Simulation summary

| compound | symmetry | case | method | remark | result |
|---|---|---|---|---|---|
| amorphous TiO<sub>2</sub> with 4.1 OH per 100 Å² of surface | - | reaction Hacac → acac* + H* (by O-H scission; Hacac = acetylacetone (enol)), A = 1.46 nm², P = 10 Pa | transition-state theory on ωB97M-V//r2SCAN+rVV10 | r2SCAN+rVV10 missed its lab check on sticking probabilities; no saddle was found; one patch of a glass that a learned potential made; the product can fall back, so it assumes a further step that takes 1 s | log10 of the net rate per site in s⁻¹, ignoring competing reactions (150 °C) -0.1; log10 of the net rate per site in s⁻¹, ignoring competing reactions (250 °C) -2.9; log10 of the net rate per site in s⁻¹, ignoring competing reactions (350 °C) -4.7; log10 of the net rate per site in s⁻¹, ignoring competing reactions (450 °C) -6.1 |
| amorphous In-Zn oxide (In:Zn = 2:1) | - | Zn atom (neighbours O at 1.92, 1.96 and 1.97 Å; H at 1.72 Å; nearest metal In at 3.05 Å; 1.72 Å from the defect) at interstitial H (charge -1; as H on metal; nearest metals Zn at 1.7 Å, In at 1.8 Å, Zn at 3.0 Å, In at 3.2 Å and In at 3.3 Å) | LAK ΔSCF on r2SCAN geometries | not checked against measurements; a learned potential made the glass; usually not the lowest form at this charge; without the cell's charged background, about 0.2 eV higher per unit of positive charge | core-level Zn 2p binding-energy shift (relative to its element's mean in the defect-free film) 0.15 eV |
| gas-phase reaction SiH3Cl → SiH2 + HCl | - | - | r2SCAN+rVV10//PBE0-D3(BJ) | not checked against measurements | reaction enthalpy at 298 K 334.9 kJ/mol |
| rutile SnO<sub>2</sub> | - | Ni<sub>i</sub> | HSE | this charge state isn't settled | distance from the Ni atom to its nearest neighbour, O (charge +3) 1.79 Å; distance from the Ni atom to its nearest neighbour, O (charge +2) 1.91 Å |
| LaPtAl | Pnma, #62 | crystal structure from r2SCAN, cell edges b, a, c in order of increasing length | r2SCAN with spin–orbit coupling | - | mean Fermi velocity 3.48 ×10⁵ m/s |
| polar o-ZrO<sub>2</sub> with 12.5% of the cations replaced by Ce | - | (001) thin film under 0% epitaxial strain, equal biaxial, one Zr<sub>28</sub>Ce<sub>4</sub>O<sub>64</sub> SQS supercell, single-domain, Cartesian 1 along the longest lattice vector of the polar cell, 3 along +P with fluorite as the zero of polarization | r²SCAN | not checked against measurements | piezoelectric constant e33 -1.58 C/m²; piezoelectric constant e31 -1.77 C/m²; piezoelectric constant e32 -1.78 C/m²; piezoelectric constant e15 -0.23 C/m²; piezoelectric constant e24 0.73 C/m² |
| free pair of neutral potassium and mercury atoms | - | lowest state found, impact parameter b = 0, vs. E<sub>cm</sub> | scalar-relativistic ωB97M-V | not checked against measurements | distance of closest approach (at 1000 eV) 0.632 Å; distance of closest approach (at 3000 eV) 0.4443 Å |
| amorphous SiO<sub>2</sub> with 4.1 OH per 100 Å² of surface | - | reaction O-H* + Hf(MeCp)2Me(OMe) → O-Hf(MeCp)2Me* + MeOH (Hf(MeCp)2Me(OMe) = methoxo(methyl)bis(methylcyclopentadienyl)hafnium) at a full inhibitor layer of (dimethylamino)trimethylsilane (bound by SiMe3(NMe2) + H* → SiC3H9* + C2H7N; 2.8 per nm²), less one molecule per cell,, A = 1.45 nm², P = 10 Pa | transition-state theory on r2SCAN+rVV10 | not checked against measurements; an unconfirmed saddle; one patch of a glass that a learned potential made; the slab has a lower form; with estimated vibrations | Arrhenius activation energy of the reaction from the adsorbed state (250 °C) 0.69 eV; log10 of the prefactor of the reaction from the adsorbed state in s⁻¹ (250 °C) 10.8; log10 of the rate constant of the reaction from the adsorbed state in s⁻¹ (250 °C) 4.2; log10 of the reverse rate constant in s⁻¹ (250 °C) 11.8; log10 of the reaction probability per collision (250 °C) -7.0 |
| asymmetric Σ75 (3 -4 0)/(2 -11 10) coincidence site lattice boundary of 52.2° misorientation in CsCl-type NiAl with Ni substituted for Al | - | antisites at 6.5 at./nm² in the lowest-energy distribution found | r2SCAN + Landauer transport | this method missed its lab check on pure metals' clean boundaries; includes any change in the boundary's own structure; a lower structure may exist; may depend on the cell's size; may not be converged | specific resistance added to the clean boundary's 0.158 fΩ m² |
| gas-phase reaction HF + SiCl(OSiH3)3 → HCl + SiF(OSiH3)3 | - | second reactant: a molecular model of a chloride; surface modeled: silica | ωB97X-D3(BJ) | - | H-Cl distance (new bond in the first product) 1.28 Å; H-Cl Mayer bond order (new bond in the first product) 0.99; Si-F distance (new bond in the second product) 1.58 Å; Si-F Mayer bond order (new bond in the second product) 1.22; Hirshfeld charge on the Si at the reaction site in the second product 0.63 e |
| clean Cu(111) | - | tetraisopropoxohafnium adsorbed, 1.48 nm² surface unit cell | RPBE//r2SCAN+rVV10 | not checked against measurements | molecular adsorption energy (negative if bound) 1.20 eV |
| H adatom on fcc Al(100), one per surface cell | - | surface area per cell: 128 Å² | PBEsol + Boltzmann transport | the same calculation in r2SCAN missed its lab check | diffuseness 1 - p of electron scattering (share of drift momentum lost, 0 if specular) 0.163; added resistivity times thickness per surface of a thick film 1.73 μΩ cm nm; diffuse-scattering cross-section per defect 11.8 Å²; rise in resistivity times thickness over the clean surface's, scaled to one defect per nm² 1.25 μΩ cm nm |
| a Si dangling bond (backed by three Si) near the interface of SiO2 on Si(001) (model 3) | - | 0.9 Å into the Si from interface 2 | HSE | one site in one model; this method failed its lab check | transition level above valence band of Si (0/-1) 0.94 eV |
| Si adatom on a MnP-type PdSi(100) surface whose outermost layer is silicon | - | surface reconstruction not considered | r²SCAN | not checked against measurements; a lower path may exist; another, rearranged cut of this plane is lower; this ideal face wouldn't be stable in equilibrium | Vineyard attempt frequency (across [010]) 13 THz; magnitude of the saddle's imaginary frequency (across [010]) 3.3 THz |
| Zn(C<sub>2</sub>H<sub>5</sub>)* dissociation into Zn* and C<sub>2</sub>H<sub>5</sub>* on Ni(111) | - | - | harmonic transition-state theory on RPBE//rev-vdW-DF2 | - | log10 of the forward rate constant in s⁻¹ (200 °C) 0.5; log10 of the forward rate constant in s⁻¹ (300 °C) 2.6; log10 of the forward rate constant in s⁻¹ (400 °C) 4.0; log10 of the backward rate constant in s⁻¹ (300 °C, per site at unit coverages) 8.4 |
| Li<sub>5</sub>Tl<sub>2</sub> | R-3m, #166 | relaxed using the r2SCAN functional | GGA-PBEsol | - | product ρλ of resistivity and mean free path (constant mean free path, along a) 12.7 ×10⁻¹⁶ Ω m²; product ρλ of resistivity and mean free path (constant mean free path, along c) 12.3 ×10⁻¹⁶ Ω m²; product ρλ of resistivity and mean free path (constant mean free path, from the conductivity's mean over directions) 12.6 ×10⁻¹⁶ Ω m² |
| 4H-SiC | - | O<sub>C</sub>, 4H polytype, charge +2, C3v symmetry, atom: the defect's O, with 4 Si as neighbours | RPBE at r2SCAN's lattice | - | single-atom (Einstein) wavenumber (stiffest axis, with all other atoms held) 383 cm-1 |
| W | Im-3m, #229 | isolated 1.75 nm thick (100) slab, 11 monolayers | r²SCAN | not checked against measurements | excess energy over the bulk crystal (0 K) 0.501 eV/atom; excess energy per nominal surface area (0 K) 4.38 J/m² |
| Ir(MeCp)(cod) adsorbed on Ir(211) | - | cod: 1,5-cyclooctadiene | optB88-vdW//rev-vdW-DF2 | the same calculation in rev-vdW-DF2 missed its lab check | adsorption energy (negative if bound) -4.25 eV; formation energy (against Ir(s), CH4(g) and H2(g)) 10.53 eV |
| Sn at the coincidence interface of Al(111) with Al2-terminated α-Al2O3(0001) | - | 0.83 nm² of interface per solute atom, surface cell ratio 3:1, relative rotation 30°, residual Al<sub>2</sub>O<sub>3</sub> strain 2.8% / 2.8% | r²SCAN | this method missed its lab check; an idealized interface, with no sites tried inside the Al2O3; the interface's composition is only metastable; the fracture surfaces are metastable; the host has moments that may be an artifact; the conductor would break within itself first | Rice-Wang change in the work of separation per solute atom (negative if embrittling) (solute on the Al2O3 fracture surface) -1.26 eV; change in the work of separation per area (solute on the Al2O3 fracture surface) -0.24 J/m² |
| the gas-phase dissociation TeF4⁺ → TeF3 + F⁺ | - | - | ωB97M-V//ωB97X-D3(BJ) | not checked against measurements | dissociation energy at 0 K 9.56 eV |
| [CrO<sub>2</sub>F<sub>4</sub>]2- in aqueous media | - | singlet state, octahedral geometry | B3LYP-D4/C-PCM with no outer waters | - | shortest bond length from Cr to F 1.863 Å; longest bond length from Cr to F 1.992 Å; bond length from Cr to oxo 1.584 Å |
| adsorbed CCH<sub>2</sub>OH on Ru(0001) | - | - | rev-vdW-DF2 | - | net Bader charge on the adsorbate -0.47 e; work function change on adsorption (one adsorbate per 1.02 nm²) -0.57 eV; highest harmonic wavenumber of the adsorbate 3511 cm-1 |
| silicon vacancy defect on the (110) surface (Si termination) of B20-structured RhSi | - | bulk-terminated, minimum-surface-energy termination | RPBE | the same calculation in r2SCAN missed its lab check on pure metals' adatoms | migration barrier (along [001]) 1.58 eV; activation energy of diffusion, formation plus migration (along [001], stoichiometric crystal at 300 °C) 2.12 eV |